| Formula | Space group | Theory | Bandwidth of hyperbolic dispersion [eV] | Mean ε2 over 800–2500 nm (interband only, no Drude term) |
|---|---|---|---|---|
| Ga3InSn3 | #148 | r2SCAN | 0.00 | 99 |
| Mg2SrZn4 | #139 | r2SCAN | 0.00 | 47 |
| CuIrZn3 | #12 | r2SCAN | 0.00 | 39 |
| Rh5Sb2Y | #71 | r2SCAN | 0.00 | 39 |
| Ga3MnRh2 | #123 | r2SCAN | 0.00 | 38 |
| Y3Pd3InAl2 | Amm2 | r2SCAN | 0.00 | 30 |
| LaIr2Al3 | Cmcm | r2SCAN | 0.00 | 38 |
| Au4Mg4Sc3 | #71 | r2SCAN | 0.00 | 45 |
| Ca4InAl | C2/c | r2SCAN | 0.07 | 39 |
| Al3PdSr2 | #194 | r2SCAN | 0.00 | 30 |
| InMg2Ni3 | #194 | r2SCAN | 0.00 | 42 |
| Ga8InMg2 | #123 | r2SCAN | 0.00 | 97 |
| AlCaCu | #189 | r2SCAN | 0.00 | 36 |
| BGaPt3 | #155 | r2SCAN | 0.00 | 54 |
| MgNSn | #12 | r2SCAN+rVV10 | 1.36 | 15 |
| Rh5Sb3Sr | #63 | r2SCAN | 0.00 | 37 |
| Al12GeZn3 | #123 | r2SCAN | 0.00 | 63 |
| Mg3PtSn | C2/m | r2SCAN | 0.00 | 33 |
| Ta3Nb4Ru | P4/mmm | r2SCAN | 0.00 | 44 |
| Au2Mg8Rh | #12 | r2SCAN | 0.00 | 41 |
| TaNb2Mo2 | Cmcm | r2SCAN | 0.00 | 34 |
| CaRhPtGe2 | I-4m2 | r2SCAN | 0.00 | 30 |
| Sc6RuTe2 | P-62m | r2SCAN | 0.00 | 34 |
| Be12Nb | #139 | r2SCAN | 0.00 | 26 |